Simulation summary

Task: estimate the PBEsol result for Hg₇S₆Se (R3m).
Answer: bulk modulus 59 GPa

Task: estimate the PBEsol result for MgSnP₂O₈ (C2/m).
Answer: theoretical smallest direct gap 3.017 eV

Q: What does r²SCAN give for SnGeSi (C2/m) (-2.4% (100) biaxial strain, out-of-plane dimension fixed) (remark: doubtful: the gap is so narrow that the bands may be crossed or inverted)?
A: The theoretical smallest direct gap is 0.563 eV.

Q: What does HSE06 give for Rb₂SeO₂F₄ (I4/mmm)?
A: The bulk modulus is 17 GPa.